{"formula": "H/Si(111) at a coverage of one H on every top-layer Si atom", "case": "etch step (*Si)SiBr3 + HCl(g) → *SiH + SiBr3Cl(g) (HCl breaking the last Si-Si back bond), 1.15 nm² cell", "xc": "r2SCAN+rVV10", "Si-Cl distance at the transition state (a bond that the reaction forms) [Å]": 2.83, "Si-H distance at the transition state (a bond that the reaction forms) [Å]": 1.82, "Cl-H distance at the transition state (a bond that the reaction breaks) [Å]": 1.79, "Si-Si distance at the transition state (a bond that the reaction breaks) [Å]": 2.96, "lower bound on the transition state's imaginary frequency [cm-1]": 769}